{"compound": "RuOF4* → RuOF3* + F* on Ru(0001) precovered with 5.9 CH3/nm²", "system": "surface cell area 1.02 nm²", "method": "harmonic transition-state theory on r²SCAN+rVV10//rev-vdW-DF2", "remark": "the same calculation in rev-vdW-DF2 missed its lab check on clean surfaces' barriers; the saddle has no imaginary mode on a rigid slab; any barrier to entering the layer is left out; may be too fast, as any rise to the separated fragments isn't counted", "common logarithm of the reaction probability per surface collision from the gas phase at 300 °C, layer blocking not included": 0.0}
{"compound": "*H2O2 → *OOH + *H on Mo(110) predosed with chlorine to 8.9 atoms nm⁻²", "system": "surface cell area 1.12 nm²", "method": "harmonic transition-state theory on optB88-vdW//rev-vdW-DF2", "remark": "the same calculation in rev-vdW-DF2 missed its lab check on clean surfaces' barriers; only an estimate, as no saddle converged; may be too fast, as any rise to the separated fragments isn't counted; a reactant or product has no intact minimum", "common logarithm of the reaction probability per surface collision from the gas phase at 300 °C, layer blocking not included": -8.9}